DFT results

the (0001) trigonal FeCoPt<sub>7</sub> surface [P312, No. 149] was studied in r2SCAN, where its surface formation energy equals 1.23 J/m2.

Within r2SCAN, monoclinic InSbO<sub>4</sub> [P2/c, No. 13] is found to have a volume of 12.1 A^3/atom.

Li2O [P4/nmm] was studied in r2SCAN, where its theoretical density equals 2.10 g/cc, its energy relative to the most stable decomposition products equals 128 meV/atom and its cohesive energy of the solid equals 3.85 eV/atom. Experimentally, Li2O (CaF2 type, Fm-3m) has a density of 2.013 g/cm³. Experimentally, Li2O (Fm-3m) has a cohesive energy of 278.83 kcal/mol (single crystal, atomization enthalpy at 298.15 K).

Within DD-r2SCANH with spin-orbit coupling, Sr2Pb5Cu2S8 [P-1] is found to have a smallest vertical gap relative to the band gap E<sub>g</sub>, both from DD-r2SCANH of 0.19 eV.